First-principles data

Crystal	Functional	Remark	Adatom adsorption energy, E_ads = E(slab+atom) − E(slab) − E(atom) [eV]
single Pb atom adsorbed on the Cl-passivated Si(100)-2×1 surface with one Cl per dimer atom	HSE06+D3(BJ)//r2SCAN+rVV10	the same calculation in r2SCAN+rVV10 missed its lab check on metal adatoms; the adatom is metastable, as it's lower once it enters or rearranges the surface; may depend on the cell and k-mesh	-1.655
single Mg adatom on NH-covered TiN(111) (θ_NH = 1 ML, occupying the next N layer's sites)	r2SCAN+rVV10	this method missed its lab check on metal adatoms; an idealized termination	-1.668
B/MgO(100) (single adatom, bare surface)	r2SCAN+rVV10	not checked against measurements	-2.682
P/InAs(110) (single adatom, bare surface)	HSE06+D3(BJ)//r2SCAN+rVV10	not checked against measurements; the adatom is metastable, as it's lower once it enters or rearranges the surface	-2.258
single Co adatom on the Ag(100) surface	RPBE	the same calculation in r2SCAN+rVV10 missed its lab check on metal adatoms	-2.159
single W atom adsorbed on Ta(110) at a biaxial strain of −3%	r2SCAN+rVV10	this method missed its lab check on metal adatoms	-6.459
adsorbed C monomer on ML 1T-PtSe₂	DFT-PBEsol	not checked against measurements; the adatom is metastable, as it's lower once it enters or rearranges the surface	-4.087
lone Cu adatom on the Ga-alloyed Al(111) surface, with Ga in 25% of top-layer sites	DFT-PBEsol	the same calculation in r2SCAN+rVV10 missed its lab check on metal adatoms; the adatom is metastable, as it's lower once it enters or rearranges the surface; the added element's arrangement is assumed	-3.162